Simulation summary

Calculations on neutral V_O in alpha-KErW (oxygen-rich environment) with r²SCAN yield an E_form of 5.57 eV.

With r²SCAN, we obtain for a neutral Ba vacancy in BaAg (space group Pnma) (Ba-rich) an E_form of 1.71 eV.